compound	symmetry	case	method	remark	result
Fe2Ga5N7	Imm2	-	r²SCAN	-	B0 190 GPa
Han blue (BaCuSi4O10)	-	-	r2SCAN+U	the magnetic order is undecided	maximum local magnetic moment 0.74 μ_B; magnetic polarization J 0.05 T; energetic preference for ferromagnetism over the lowest-lying alternative ordering 0.0 meV per magnetic atom
Sr2CaMoO6	P21/c	-	r²SCAN	-	B0 126 GPa
ordered Hg0.5Cd0.5Te0.2S0.8	P-4	-	r2SCAN+rVV10	-	D_calc 6.41 g/cm³; decomposition energy ΔEd (compound minus competing phases) 34 meV/atom; atomization energy per atom 2.46 eV/atom
Rh4GeSbAs2	Pm	(001) surface	r²SCAN	on the As side of (001), next to Rh	activation barrier Ea for dissociative adsorption of H2(g) calculated with the r2SCAN functional 0.18 eV; r2SCAN H2* dissociation barrier 0.29 eV; r2SCAN saddle-point energy for H2 dissociation 0.18 eV; final-state energy for H2 dissociation onto adjacent sites (r2SCAN) 0.14 eV
HfTiRh2	I4/mmm	(101) surface	r²SCAN	-	surface energy per unit area 1.82 J m-2
half-Heusler MgNiSb	-	-	r²SCAN	-	B0 93 GPa
LaNiGe	I4_1md	-	r²SCAN	-	B0 94 GPa
Sc2Zr5O13	R3	-	DD-r2SCANH with spin-orbit coupling	-	calculated energy gap 6.15 eV
Hf15OsO32	P1	-	r²SCAN	-	net spin moment 0.00 Bohr magnetons per atom
PrRhSi	P4/nmm	-	r²SCAN	-	D_calc 7.09 g/cm³; total DOS at the Fermi energy 0.142 per eV per atom
Li3LaAs2	P-3m1	(01-11) surface	r²SCAN	-	surface energy per unit area 0.63 J m-2
Ti3Pt2B4	P-3m1	-	r²SCAN	-	net spin moment 0.00 Bohr magnetons per atom
Ti7WRu6	R-3	-	r²SCAN	-	B0 225 GPa
Ca5Pd7O12	Pmma	-	r2SCANh	-	ΔEf -1.72 eV/atom
Cs9Pd5C5	R-3	-	r²SCAN	-	modulus of rigidity (G) 9 GPa; Young's modulus 24 GPa
In2Mo2N3	P-6m2	-	r2SCAN+rVV10	-	mean atomic volume 13.4 Å³ per atom
Ca4Ir7As6	Im-3m	(111) surface	r²SCAN	on (111), C next to Ca and Ir, H to Ir	final-state energy for CH4 dissociation onto adjacent sites (r2SCAN) -0.51 eV
Cu2ThO4	I4_1/a	-	r2SCAN+U	-	ΔEf -2.23 eV/atom
K2AuAs	Cmcm	-	r²SCAN	-	net spin moment 0.00 Bohr magnetons per atom
Th5Ag2Bi	I4/mcm	-	r²SCAN	-	modulus of rigidity (G) 12 GPa; Young's modulus 35 GPa
Ca3CdZnAs2S2	P2_1/m	neutral S-site vacancy, in the sulfur-rich limit	r2SCAN+rVV10	-	formation energy 5.40 eV
Ni8O7	P2_1/m	-	r²SCAN	-	net spin moment 0.00 Bohr magnetons per atom
MnIr2	I4/mmm	(103) surface, slab: large	r²SCAN	-	N adsorption energy (r2SCAN) -0.26 eV; O adsorption energy (r2SCAN) -0.38 eV; nitrogen adsorption energy minus oxygen adsorption energy with the r2SCAN meta-GGA functional 0.12 eV
Au2SiS3	Cmce	-	r2SCAN+rVV10	-	mean atomic volume 24.8 Å³ per atom
Li2Cu2SiTe3Se	Pnma	-	r²SCAN	-	D_calc 4.93 g/cm³; decomposition energy ΔEd (compound minus competing phases) 54 meV/atom; atomization energy per atom 3.29 eV/atom
Li4RhH5	I4/m	-	r²SCAN	-	ΔEf -0.45 eV/atom
KSc8Hf4C9Cl6	C2/m	-	r²SCAN	-	ΔEf -1.41 eV/atom
Sc2MgSb2Te	Immm	interstitial H	r²SCAN	-	binding energy of a single interstitial H atom -1.05 eV; relaxation volume of one H interstitial 1.6 Å3; Δμ_tot of the cell upon incorporation of a single H atom 0.00 μ_B
Mg(OH)F	P-3m1	-	r2SCAN+rVV10	-	DOS effective mass of electrons mde 0.54 m_0; DOS effective mass md* for holes 10.40 m_0; minimum CB to CB+1 separation ΔE_min around the CBM 1.97 eV; electron effective mass in the lightest direction 0.50 m_0; electron effective mass in the heaviest direction 0.66 m_0; energy separation between the CBM and the opposite-spin conduction band edge 0.00 eV
BaAl2SiO6	R32	-	r²SCAN	-	net spin moment 0.00 Bohr magnetons per atom
Be2BPN4	I-4	-	r²SCAN	-	B0 274 GPa